Simulation summary

* amorphous indium-zinc oxide (1:2 In:Zn), O atom (bonded to 2 In and 2 Zn; 2.45 Å from the defect) at an O vacancy with one H 2.9 Å away (charge -1; as H on metal; the missing O was bonded to 1 In and 3 Zn; the metals nearest to the vacant site are Zn at 1.5 Å, Zn at 1.6 Å, Zn at 1.9 Å, In at 2.7 Å and In at 2.9 Å): r²SCAN (remark: such values missed their lab check; a learned potential made the glass; metals trap two of the electrons, and in HSE06 such forms are almost never as stable as charge +1) quadrupole coupling C_Q of ¹⁷O 2.80 MHz, field-gradient asymmetry η 0.71
* amorphous indium-zinc oxide (2:1 In:Zn), O atom (bonded to 4 In at 2.05 to 2.45 Å), defect-free quenched configuration #3: r2SCAN with semicore states (remark: such values missed their lab check; a learned potential made the glass) quadrupole coupling C_Q of ¹⁷O -2.58 MHz
* amorphous gallium-zinc oxide (5:1 Ga:Zn), O atom (bonded to 2 Ga and 1 Zn; 1.94 Å from the defect) at interstitial H (charge -1; as a hydroxyl; nearest metals Ga at 2.5 Å, Zn at 2.5 Å, Ga at 2.6 Å, Ga at 2.7 Å and Ga at 2.9 Å): LAK on r2SCAN geometries (remark: such values missed their lab check; a learned potential made the glass; metals trap two of the electrons) quadrupole coupling C_Q of ¹⁷O 4.75 MHz
* amorphous In-Ga oxide (In:Ga = 3:1), O atom (neighbours Ga at 1.85 Å (which has 4 O), Ga at 1.94 Å (5 O), In at 2.09 Å (5 O); 2.83 Å from the defect) at an O vacancy holding one H (charge +1; as H on metal; the missing O was bonded to 3 In; nearest metals In at 2.2 Å, In at 2.5 Å, In at 2.6 Å, In at 2.8 Å and Ga at 3.0 Å): r²SCAN (remark: such values missed their lab check; a learned potential made the glass) quadrupole coupling C_Q of ¹⁷O 5.65 MHz, field-gradient asymmetry η 0.07
* amorphous indium-zinc oxide (5:1 In:Zn), O atom (bonded to 3 In and 1 Zn at 2.07 to 2.29 Å), defect-free quenched configuration #4: r2SCAN with semicore states (remark: such values missed their lab check; a learned potential made the glass) quadrupole coupling C_Q of ¹⁷O 2.92 MHz
* amorphous In-Ga-Zn oxide (In:Ga:Zn = 1:1:2), O atom (bonded to 2 In, 1 Ga and 1 Zn; 3.65 Å from the defect) at interstitial H (charge -1; as H on metal; nearest metals Ga at 1.6 Å, In at 2.2 Å, Zn at 2.6 Å, Zn at 2.7 Å and Ga at 3.6 Å): r²SCAN (remark: such values missed their lab check; a learned potential made the glass; usually not the lowest form at this charge; includes a lasting rearrangement of the glass) quadrupole coupling C_Q of ¹⁷O 2.84 MHz, field-gradient asymmetry η 0.58
* amorphous indium-gallium oxide (1:2 In:Ga), O atom (bonded to 3 Ga; 2.70 Å from the defect) at an O vacancy holding one H (charge +1; as H on metal; the missing O was bonded to 1 In and 3 Ga; nearest metals Ga at 1.9 Å, Ga at 1.9 Å, Ga at 2.4 Å, In at 2.7 Å and Ga at 3.2 Å): r²SCAN (remark: such values missed their lab check; a learned potential made the glass) quadrupole coupling C_Q of ¹⁷O 6.18 MHz, field-gradient asymmetry η 0.34
* amorphous gallium-zinc oxide (1:1 Ga:Zn), O atom (bonded to 2 Ga and 1 Zn; 3.21 Å from the defect) at an O vacancy holding one H (charge -1; as H on metal; the missing O was bonded to 2 Ga and 1 Zn; nearest metals Ga at 1.8 Å, Ga at 1.8 Å, Zn at 2.4 Å, Zn at 3.0 Å and Zn at 3.3 Å): LAK on r2SCAN geometries (remark: such values missed their lab check; a learned potential made the glass; metals trap two of the electrons) quadrupole coupling C_Q of ¹⁷O -2.95 MHz